Simulation summary

Within optB88-vdW//r2SCAN+rVV10, MoOCl4 adsorbed on bare (100) face of TiN (1.16 nm² cell) (remark: not checked against measurements; the adsorbed molecule has a nearly broken bond) is found to have an E_ads of the molecule (negative = bound) of -5.32 eV.
the second transition state in the aqueous cleavage of the Ti-N bond of Ti(OH)3-NH2 (a cluster model of the oxidised surface of a nitride of Ti) by H2O2 (keeping its O-O bond) (3 further explicit waters, etchant at 1 mol/L, a path on which the metal first binds the new group; at this point: H transfer) was studied in B3LYP-D4/C-PCM, where its Ti–N distance to the leaving group equals 2.225 Å and its magnitude of the unstable-mode frequency equals 102 cm-1.
Within r2SCAN+rVV10, a free-standing (101) slab of polar orthorhombic (Pca21) HfO2 with 8 cation layers (polar axis c, with 2 × (OH⁻ added on the positive face and H⁺ added on the negative face) per 36 Å² cell) (remark: not checked against measurements) is found to have a ΔE_bulk of the parent phase relative to the m-phase (P21/c) of 44.8 meV per cation.
A C atom (bonded to 3 H and C; one of 3 alike) of gaseous triethylaluminium (AlEt3) (isolated molecule) was studied in RPBE ΔSCF on r2SCAN+rVV10 geometries (remark: its lab check passed, but lacked some of these elements), where its C 1s core ionization energy (vacuum-level reference, calibrated using one measured peak) equals 290.30 eV and its C 1s binding energy shift relative to C bonded to 4 H in gas-phase CH4 equals -0.54 eV.
The etch step Cl2(g) → Cl (on a further Si) + Cl (on the site's own Si and its neighbour Si), with the surface's Si-Si (the named bond) parted (the first reaction of Cl2 near the Si-Si dimer bond of (*Si)2(*SiH)SiCl) on Si(100)(2×1)-H, one H atop each dimer atom (1.18 nm² cell) was studied in rev-vdW-DF2//r2SCAN+rVV10 (remark: r2SCAN+rVV10 missed its lab check on barriers; another bond may react more easily), where its intrinsic barrier from the adsorbed state equals 0.31 eV, its E_TS relative to the separated reactants equals 0.03 eV, its backward reaction barrier equals 1.58 eV and its overall energy barrier (largest energy rise from any state to any later state) equals 0.31 eV.
Within HSE06 on r2SCAN geometries, an O vacancy (charge +1; the missing O was bonded to 3 Ga; nearest metals Ga at 1.7 Å, Ga at 2.7 Å, Ga at 2.7 Å, Ga at 3.2 Å and Ga at 3.3 Å) in amorphous In-Ga-O with In:Ga = 1:5 (remark: not checked against measurements; a learned potential made the glass; this form is never the stable one in HSE06) is found to have a standard deviation of the complete electron paramagnetic resonance line shape from hyperfine coupling to indium, gallium and hydrogen nuclei of 167.8 mT, a square root of the second central moment of the full EPR spectrum due to In, Ga and H hyperfine interactions without the nucleus contributing most of 22.8 mT and a spin participation number divided by the number of atoms in the cell (N ≈ 180) of 0.018.
Within optB88-vdW//rev-vdW-DF2, the reaction CH3NH* → CH2NH* + H* on Rh(111) (remark: the same calculation in rev-vdW-DF2 missed its lab check) is found to have an intrinsic activation energy of the surface step, from the adsorbed reactant of 0.68 eV.
a Si dangling bond backed by two Si and one Ge near the interface of the HfO2/SiO2 stack on Si0.75Ge0.25(001) strained to Si (0.4 Å into the Si0.75Ge0.25 from interface 1, the upper (001) face of Si0.75Ge0.25 against SiO2, total charge +1, reaction: Si-H + H on an anion → bare Si + H2) was studied in HISS + transition-state theory with a kT/h prefactor (remark: one path at one site in one model; the same calculation in HSE06 missed its lab check), where its base-10 logarithm of the reverse rate constant (s⁻¹) including zero-point energy at 125 °C equals 1.6 and its base-10 logarithm of the reverse rate constant (s⁻¹) including zero-point energy at 400 °C equals 6.4.
BCl on B-precovered Ru(0001) (23.6 B/nm²) (1.02 nm² cell) was studied in rev-vdW-DF2 (remark: this method missed its lab check on clean surfaces; the surface itself rearranges; the layer has a lower arrangement that the search missed; the search may have missed a lower arrangement of the layer), where its formation energy taking BH3(g), HCl(g) and H2(g) as reference states equals -2.65 eV and its change in adsorption energy relative to the clean surface (positive = weaker binding) equals -0.07 eV.
the gas-phase reaction AlMe2(NHiPr) → AlMe2(NH2) + propene was studied in r2SCAN-D4//PBE0-D3(BJ) (remark: not checked against measurements), where its heat of reaction at 298 K (ΔH, negative if exothermic) equals 64.6 kJ/mol.
The reaction AsH3 → AsH2* + H* (opening one of the surface's Si-O bonds) on dried amorphous SiO2 with 1.4 × 10¹⁴ free OH/cm² and strained, exposed surface Si (1.45 nm² cell) was studied in r2SCAN+rVV10 (remark: not checked against measurements; one patch of a glass that a learned potential made; the slab has a lower form), where its reaction energy to the adsorbed products, relative to the separated reactants equals -0.61 eV.
An O atom (bonded to 1 In and 3 Zn; 3.63 Å from the defect) at an O vacancy (charge +2; the missing O was bonded to 1 In and 4 Zn; nearest metals Zn at 2.0 Å, Zn at 2.0 Å, In at 2.3 Å, Zn at 2.8 Å and Zn at 2.9 Å) in amorphous In-Zn-O with In:Zn = 1:3 was studied in r²SCAN (remark: not checked against measurements; a learned potential made the glass; without the cell's charged background, about 0.2 eV higher per unit of positive charge; with the core hole its sign may differ), where its initial-state ΔBE(O 1s) vs. the O mean in the defect-free film equals -0.16 eV and its O 1s BE shift (initial state only, same atom, defective minus pristine) equals -0.09 eV.